When ordered Cd₀.₅Zn₀.₅S₀.₅Se₀.₅ (P3m1) ((0001) in-plane biaxial strain of +1.2%) is calculated with Stillinger-Weber (force field), the energy relative to the unstrained cell is 2.915 meV/atom and the mean in-plane stress, positive in tension is 1.631 GPa.

We ran SevenNet-0 (machine-learned potential) on Na2IrO3 (C2/m) (-1.2% uniaxial strain along [010]) and found that its energy relative to the unstrained cell is 0.565 meV/atom and its uniaxial stress, positive in tension is -1.274 GPa.

When AgLiCl₂ (R-3m) (uniaxially strained by +1% along [0001], zero transverse strain) is calculated with MACE-MPA-0+D3(BJ) (machine-learned potential), the energy relative to the unstrained cell is 0.389 meV/atom and the uniaxial stress, positive in tension is 0.662 GPa.

When chalcopyrite CuGaSe2 (I-42d) (+2.4% biaxial strain in the (001) plane) is calculated with PBE+D3(BJ), the energy relative to the unstrained cell is 5.840 meV/atom and the mean in-plane stress, positive in tension is 1.723 GPa.

When TiMo (Cmmm) (-1.6% uniaxial strain along [010]) is calculated with SevenNet-l3i5 (machine-learned potential), the energy relative to the unstrained cell is 1.695 meV/atom and the uniaxial stress, positive in tension is -2.079 GPa.

When Ni₂Cu₃ (R-3m) (uniaxial strain ∥ [0001]: +3%) is calculated with EAM (force field), the energy relative to the unstrained cell is 7.889 meV/atom and the uniaxial stress, positive in tension is 7.404 GPa.

We ran EAM (force field) on FeNi₇ (Cmmm) (uniaxial strain ∥ [001]: +1.2%) and found that its energy relative to the unstrained cell is 0.967 meV/atom and its uniaxial stress, positive in tension is 2.331 GPa.

When Co2GeS2Se (P21) (-1.2% biaxial strain in the (010) plane) is calculated with PET-OMat-S (machine-learned potential), the energy relative to the unstrained cell is 4.407 meV/atom and the mean in-plane stress, positive in tension is -4.105 GPa.

We ran PET-OMAD-S (machine-learned potential) on Zr₂N (P4₂/mnm) (uniaxially strained by +3.6% along [001], zero transverse strain) and found that its energy relative to the unstrained cell is 19.44 meV/atom and its uniaxial stress, positive in tension is 10.61 GPa.

We ran MEAM (force field) on PdNi (R-3m) (+2% (0001) biaxial strain, out-of-plane dimension fixed) and found that its energy relative to the unstrained cell is 13.21 meV/atom and its mean in-plane stress, positive in tension is 7.529 GPa.

When a sheet of NbS2 (+3% uniaxial strain in its plane, at right angles to a shortest lattice vector, other dimensions held) is calculated with PET-OMAD-S (machine-learned potential), the energy relative to the unstrained cell is 7.296 meV/atom and the uniaxial stress, positive in tension is 2.337 N/m.

When a sheet of W2MoS6 (+2.4% uniaxial strain in its plane, at right angles to a shortest lattice vector) is calculated with PBEsol, the energy relative to the unstrained cell is 6.640 meV/atom and the uniaxial stress, positive in tension is 3.211 N/m.

When HfZr₂NbO₈ (P-4m2) (uniaxially strained by +3% along [100], zero transverse strain) is calculated with MACE-MPA-0 (machine-learned potential), the energy relative to the unstrained cell is 10.13 meV/atom and the uniaxial stress, positive in tension is 9.118 GPa.

We ran PET-MAD-S 1.6 (machine-learned potential) on a 2D sheet of HfSn₂S₄Se₂ (biaxial strain ε_∥ = -1.2%) and found that its energy relative to the unstrained cell is 3.216 meV/atom and its mean in-plane stress, positive in tension is -1.095 N/m.

We ran PBEsol on orthorhombic lanthanum scandate (uniaxial strain ∥ [001]: +3%) and found that its energy relative to the unstrained cell is 7.751 meV/atom and its uniaxial stress, positive in tension is 6.520 GPa.

We ran LDA on aluminum tantalate (Cmmm) (+2% (100) biaxial strain, out-of-plane dimension fixed) and found that its energy relative to the unstrained cell is 14.75 meV/atom and its mean in-plane stress, positive in tension is 11.88 GPa.